First-principles data

At the r²SCAN level, a (010)-oriented surface of auric oxide (Au2O3) (Fdd2, orthorhombic) (thickness t = 12.8 Å) shows a surface energy of 1.4 J/m2.
According to r²SCAN, Sn2Si5Ge7 (Cm, monoclinic) has a lattice constant a of 6.985 Å, a lattice constant b of 4.032 Å and a lattice constant c of 23.27 Å.